Calculations on Y3Pd4Sn4 [Immm] with r²SCAN yield a C_abs/V of a small sphere in water (400–700 nm) of 15 μm²/μm³ and a C_abs/V of a small sphere in water (700–1350 nm) of 6.6 μm²/μm³.
With r²SCAN, we obtain for Pd12Zn3As [P4/mmm] a C_abs/V of a small sphere in water (400–700 nm) of 14 μm²/μm³ and a C_abs/V of a small sphere in water (700–1350 nm) of 4.2 μm²/μm³.
Calculations on NbRh2Pt [P4/mmm] with r²SCAN yield a C_abs/V of a small sphere in water (400–700 nm) of 6.0 μm²/μm³ and a C_abs/V of a small sphere in water (700–1350 nm) of 2.4 μm²/μm³.
Calculations on TiRuRh6 [P4/mmm] with r²SCAN yield a C_abs/V of a small sphere in water (400–700 nm) of 6.7 μm²/μm³ and a C_abs/V of a small sphere in water (700–1350 nm) of 2.3 μm²/μm³.
Calculations on La2ZnAs4 [I-4m2] with r²SCAN yield a C_abs/V of a small sphere in water (400–700 nm) of 13 μm²/μm³ and a C_abs/V of a small sphere in water (700–1350 nm) of 8.4 μm²/μm³.
With r²SCAN, we obtain for VFeIrAl [F-43m] a C_abs/V of a small sphere in water (400–700 nm) of 10 μm²/μm³ and a C_abs/V of a small sphere in water (700–1350 nm) of 3.8 μm²/μm³.
Calculations on V6MnGa [Pm-3] with r²SCAN yield a C_abs/V of a small sphere in water (400–700 nm) of 12 μm²/μm³ and a C_abs/V of a small sphere in water (700–1350 nm) of 2.9 μm²/μm³.
Calculations on LaAu2GaAl4 [P4/nmm] with r²SCAN yield a C_abs/V of a small sphere in water (400–700 nm) of 13 μm²/μm³ and a C_abs/V of a small sphere in water (700–1350 nm) of 7.5 μm²/μm³.
Calculations on TiNb10 [C2/m] with r²SCAN yield a C_abs/V of a small sphere in water (400–700 nm) of 14 μm²/μm³ and a C_abs/V of a small sphere in water (700–1350 nm) of 4.0 μm²/μm³.
With r²SCAN+rVV10, we obtain for SrRuGe [P4/nmm] a C_abs/V of a small sphere in water (400–700 nm) of 17 μm²/μm³ and a C_abs/V of a small sphere in water (700–1350 nm) of 6.1 μm²/μm³.
With r²SCAN, we obtain for Ca3Cu3Zn [Cmcm] a C_abs/V of a small sphere in water (400–700 nm) of 38 μm²/μm³ and a C_abs/V of a small sphere in water (700–1350 nm) of 3.4 μm²/μm³.
With r²SCAN, we obtain for La2AuZn16 [R3m] a C_abs/V of a small sphere in water (400–700 nm) of 12 μm²/μm³ and a C_abs/V of a small sphere in water (700–1350 nm) of 3.8 μm²/μm³.
With r²SCAN, we obtain for Fe2Ni2Cu [C2/m] a C_abs/V of a small sphere in water (400–700 nm) of 15 μm²/μm³ and a C_abs/V of a small sphere in water (700–1350 nm) of 5.1 μm²/μm³.
Calculations on MgHf4Ir5 [P4/mmm] with r²SCAN yield a C_abs/V of a small sphere in water (400–700 nm) of 17 μm²/μm³ and a C_abs/V of a small sphere in water (700–1350 nm) of 5.3 μm²/μm³.
Calculations on Mg3Cu2Ga9 [Immm] with r²SCAN yield a C_abs/V of a small sphere in water (400–700 nm) of 7.2 μm²/μm³ and a C_abs/V of a small sphere in water (700–1350 nm) of 3.0 μm²/μm³.
Calculations on CrRh2 [P63/mmc] with r²SCAN yield a C_abs/V of a small sphere in water (400–700 nm) of 8.3 μm²/μm³ and a C_abs/V of a small sphere in water (700–1350 nm) of 2.4 μm²/μm³.
Calculations on Hf2ZrGe [Cmcm] with r²SCAN yield a C_abs/V of a small sphere in water (400–700 nm) of 15 μm²/μm³ and a C_abs/V of a small sphere in water (700–1350 nm) of 4.4 μm²/μm³.
Calculations on Ba2AmOsO6 [Fm-3m] with r²SCAN yield a C_abs/V of a small sphere in water (400–700 nm) of 4.6 μm²/μm³ and a C_abs/V of a small sphere in water (700–1350 nm) of 9.1 μm²/μm³.
With r²SCAN, we obtain for YNiRu2B [P4/mmm] a C_abs/V of a small sphere in water (400–700 nm) of 13 μm²/μm³ and a C_abs/V of a small sphere in water (700–1350 nm) of 5.3 μm²/μm³.
With r²SCAN, we obtain for Pd4Pt5Zn [P4/mmm] a C_abs/V of a small sphere in water (400–700 nm) of 13 μm²/μm³ and a C_abs/V of a small sphere in water (700–1350 nm) of 2.5 μm²/μm³.
With r²SCAN, we obtain for Sc3Ti2TaN6 [C2/m] a C_abs/V of a small sphere in water (400–700 nm) of 40 μm²/μm³ and a C_abs/V of a small sphere in water (700–1350 nm) of 4.6 μm²/μm³.
Calculations on SrAgZn [P-6m2] with r²SCAN yield a C_abs/V of a small sphere in water (400–700 nm) of 23 μm²/μm³ and a C_abs/V of a small sphere in water (700–1350 nm) of 8.7 μm²/μm³.
Calculations on Pt6Ga8Ge [R-3] with r²SCAN yield a C_abs/V of a small sphere in water (400–700 nm) of 13 μm²/μm³ and a C_abs/V of a small sphere in water (700–1350 nm) of 4.7 μm²/μm³.
Calculations on Pt3ZnB [R-3m] with r²SCAN yield a C_abs/V of a small sphere in water (400–700 nm) of 14 μm²/μm³ and a C_abs/V of a small sphere in water (700–1350 nm) of 4.1 μm²/μm³.